First-principles data

Formula	Symmetry	Method	Result	expt.
Fe₂Ir	Cmcm, No. 63	DFT-r2SCAN	crystal density 12.90 g/cc; E_compound − E_competing phases 20 meV/atom; E_coh per atom 5.64 eV per atom; N(E_F) 0.41 per eV per atom	-
Ba₂CuZn	P6₃/mmc, No. 194	vdW-DF3-opt2	crystal density 4.68 g/cc; E_compound − E_competing phases -2 meV/atom; N(E_F) 0.88 per eV per atom	-
Ag₂HgSnTe₃S	Cm, No. 8	r2SCAN+rVV10	crystal density 6.44 g/cc; E_compound − E_competing phases 46 meV/atom; E_coh per atom 2.81 eV per atom	-
cristobalite-like BPO₄	-	DFT-r2SCAN	crystal density 2.79 g/cc; E_compound − E_competing phases -185 meV/atom; E_coh per atom 5.97 eV per atom	density = 2.81 g/cm³